Simulation summary

HISS predicts that interstitial O near the interface of SiO2 with the ±c faces of 4H-SiC (C-face (000-1) 4H-SiC/a-SiO2 interface 2, 0.6 Å on the SiO2 side, bonded to 2 Si in the 0 state and to 2 Si in the -2 state) (remark: one site in one model; a metastable level in HSE06; includes a wider rearrangement of the stack; its rebonding leaves an atom further out short of a bond; the defect moves or rebonds away from this site; the same calculation in HSE06 missed its lab check) has an Et − Ev (0/-1), 4H-SiC of 3.38 eV.